DFT results

r2SCAN meta-GGA predicts that In$_{5}$Ta$_{4}$Zn in P4/mmm (keeping the ZnZr$_{4}$In$_{5}$ lattice) has a mean density of states in a window of roughly ±0.2 eV centred on E$_{F}$ of 0.747 states/eV per atom.
DFT-LDA gives Ag$_{2}$Au$_{4}$Y in I4/mmm a mean density of states in a window of roughly ±0.2 eV centred on E$_{F}$ of 0.544 states/eV per atom.
r2SCAN meta-GGA gives MnCu$_{3}$Se$_{2}$S$_{2}$ in Cmm2 a mean density of states in a window of roughly ±0.2 eV centred on E$_{F}$ of 0.330 states/eV per atom, a spin polarization ratio near the Fermi energy of 96.22 % and a maximum site-projected spin moment of 2.737 μB.
DFT (PBEsol) predicts that Pt$_{2}$CoCr in P4/mmm (+3% equibiaxial strain in (001)) (remark: doubtful) has a mean density of states in a window of roughly ±0.2 eV centred on E$_{F}$ of 1.103 states/eV per atom, an average Fermi velocity of 2.617 10⁵ m/s, a spin polarization ratio near the Fermi energy of 91.04 %, a maximum site-projected spin moment of 2.722 μB, a strain energy of 26.01 meV per atom and a direction-averaged in-plane stress σ$_{ip}$ (positive for tension) of 9.528 GPa.
mBEEF gives NiCo$_{3}$ in P$\bar{6}$m2 a mean density of states in a window of roughly ±0.2 eV centred on E$_{F}$ of 0.750 states/eV per atom, an average Fermi velocity of 3.740 10⁵ m/s, a spin polarization ratio near the Fermi energy of -65.89 % and a maximum site-projected spin moment of 1.796 μB.
WC predicts that GaRuMg$_{2}$ in P6$_{3}$/mmc has a mean density of states in a window of roughly ±0.2 eV centred on E$_{F}$ of 0.514 states/eV per atom.
DFT (PBEsol) gives Pb$_{2}$Rh$_{3}$S$_{2}$ in R$\bar{3}$m (-1.6% equibiaxial strain in (0001)) a mean density of states in a window of roughly ±0.2 eV centred on E$_{F}$ of 0.484 states/eV per atom, a strain energy of 6.652 meV per atom and a direction-averaged in-plane stress σ$_{ip}$ (positive for tension) of -3.728 GPa.
HSE06 hybrid DFT predicts that Ni$_{4}$Pt$_{3}$Co in Imm2 ((100) in-plane biaxial strain of +2%, no out-of-plane cell relaxation) has a mean density of states in a window of roughly ±0.2 eV centred on E$_{F}$ of 0.330 states/eV per atom, a spin polarization ratio near the Fermi energy of -32.83 % and a maximum site-projected spin moment of 2.418 μB.
DFT (PBEsol) gives GaCu$_{6}$ in R$\bar{3}$m a mean density of states in a window of roughly ±0.2 eV centred on E$_{F}$ of 0.307 states/eV per atom.
MS0 predicts that CoRuZrHf in F$\bar{4}$3m has a mean density of states in a window of roughly ±0.2 eV centred on E$_{F}$ of 0.392 states/eV per atom, an average Fermi velocity of 4.524 10⁵ m/s, a spin polarization ratio near the Fermi energy of 48.43 % and a maximum site-projected spin moment of 1.514 μB.
r2SCAN meta-GGA gives Sn$_{2}$Ta in P6$_{4}$22 a mean density of states in a window of roughly ±0.2 eV centred on E$_{F}$ of 0.478 states/eV per atom, a shear modulus (VRH average) of 76.34 GPa, an E$_{Hill}$ of 191.0 GPa, an energy relative to the Fddd phase of 123.1 meV per atom, an isotropic Poisson ratio (VRH) of 0.251 and a speed of sound (longitudinal, polycrystalline) of 4.513 km s⁻¹.
AM05 gives Ba2Pt3CuSn4 in P-4m2 (+4.5% uniaxial strain along [001], other dimensions held) a mean density of states in a window of roughly ±0.2 eV centred on E$_{F}$ of 0.534 states/eV per atom.
DFT-LDA predicts that CuHfSiAs in P4/nmm has a mean density of states in a window of roughly ±0.2 eV centred on E$_{F}$ of 0.182 states/eV per atom.
AM05 predicts that Ni$_{6}$PdW in P4/mmm has a mean density of states in a window of roughly ±0.2 eV centred on E$_{F}$ of 0.856 states/eV per atom.
r2SCAN+rVV10+SOC gives UCoGa5 in P4/mmm (+0.5% biaxial strain in the (001) plane) a mean density of states in a window of roughly ±0.2 eV centred on E$_{F}$ of 0.639 states/eV per atom, a strain energy of 0.603 meV per atom and a direction-averaged in-plane stress σ$_{ip}$ (positive for tension) of 1.132 GPa.
LAK gives monoclinic NbTe2 in C2/m a mean density of states in a window of roughly ±0.2 eV centred on E$_{F}$ of 0.399 states/eV per atom.
r2SCAN meta-GGA predicts that NbRuNiSi3 in R3m has a mean density of states in a window of roughly ±0.2 eV centred on E$_{F}$ of 0.410 states/eV per atom.
TM gives Sn$_{2}$IrLa in Cmcm a mean density of states in a window of roughly ±0.2 eV centred on E$_{F}$ of 0.471 states/eV per atom.
DFT (PBEsol) gives SnFeSi$_{2}$ in Cmcm (keeping the FeAlSi$_{2}$ lattice) a mean density of states in a window of roughly ±0.2 eV centred on E$_{F}$ of 0.427 states/eV per atom.
revTPSS predicts that AlAu$_{2}$ in P6$_{3}$/mmc has a mean density of states in a window of roughly ±0.2 eV centred on E$_{F}$ of 0.230 states/eV per atom.
vdW-DF3-opt1 gives Cl (chlorine) in I4/mmm a mean density of states in a window of roughly ±0.2 eV centred on E$_{F}$ of 0.421 states/eV per atom and an average Fermi velocity of 11.79 10⁵ m/s.
HSE06 hybrid DFT gives CoSr$_{2}$Ge in R3m (-1% uniaxial deformation along [0001]) a mean density of states in a window of roughly ±0.2 eV centred on E$_{F}$ of 0.801 states/eV per atom.
DFT-LDA gives CoNiP in P4/nmm (+3% biaxial strain in the (100) plane, other dimensions held) (remark: doubtful: the average over energy may be far from the value at the Fermi level itself, and can even change the other way) a mean density of states in a window of roughly ±0.2 eV centred on E$_{F}$ of 0.255 states/eV per atom.
DFT (PBEsol) gives Al$_{4}$Ni$_{5}$W in P4/mmm ((001) in-plane biaxial strain of +3%, no out-of-plane cell relaxation) a mean density of states in a window of roughly ±0.2 eV centred on E$_{F}$ of 0.622 states/eV per atom, a strain energy of 26.60 meV per atom and a direction-averaged in-plane stress σ$_{ip}$ (positive for tension) of 11.04 GPa.
MVS gives WC-type niobium nitride in P$\bar{6}$m2 (+1.5% [11$\bar{2}$0]/[1$\bar{1}$00] shear strain) a mean density of states in a window of roughly ±0.2 eV centred on E$_{F}$ of 0.063 states/eV per atom.
TPSS gives VLuF$_{6}$ in Fm$\bar{3}$m (remark: doubtful: the average over energy may be far from the value at the Fermi level itself, and can even change the other way) a mean density of states in a window of roughly ±0.2 eV centred on E$_{F}$ of 0.930 states/eV per atom.
r2SCAN meta-GGA predicts that Ni3Co7 in C2/m (on the lattice of Ni3Cu7) has a mean density of states in a window of roughly ±0.2 eV centred on E$_{F}$ of 0.853 states/eV per atom, a spin polarization ratio near the Fermi energy of -67.25 % and a maximum site-projected spin moment of 1.985 μB.
DFT (PBEsol) predicts that In$_{4}$Fe in Im$\bar{3}$m (remark: doubtful) has a mean density of states in a window of roughly ±0.2 eV centred on E$_{F}$ of 0.390 states/eV per atom.
TM predicts that NiV in P4/mmm (-0.5% uniaxial deformation along [001]) has a mean density of states in a window of roughly ±0.2 eV centred on E$_{F}$ of 0.934 states/eV per atom, an average Fermi velocity of 3.622 10⁵ m/s, a strain energy of 0.351 meV per atom and an applied uniaxial stress (σ > 0 for tension) of -1.767 GPa.
BEEF-vdW gives SnV in P2$_{1}$3 a mean density of states in a window of roughly ±0.2 eV centred on E$_{F}$ of 0.774 states/eV per atom.
OFR2 gives Ni$_{2}$IrCoSi$_{4}$ in Pmm2 a mean density of states in a window of roughly ±0.2 eV centred on E$_{F}$ of 0.287 states/eV per atom, a spin polarization ratio near the Fermi energy of -19.87 % and a maximum site-projected spin moment of 0.353 μB.
rev-vdW-DF2 gives Mn$_{2}$CSb in P6$_{3}$/mmc a mean density of states in a window of roughly ±0.2 eV centred on E$_{F}$ of 0.748 states/eV per atom, a spin polarization ratio near the Fermi energy of -26.91 % and a maximum site-projected spin moment of 2.160 μB.